Simulation summary

Calculations on BaZrWN4 (P21/m) with DFT-r2SCAN yield a n(N 2p) per atom summed over filled states of 4.2 and a N 2p-band center vs. VBM (occupied states) of -2.35 eV.

With DFT-r2SCAN, we obtain for hexagonal SnCuNd₃S₇ (P6₃, No. 173) a n(S 3p) per atom summed over filled states of 4.7 and a S 3p-band center vs. VBM (occupied states) of -2.51 eV.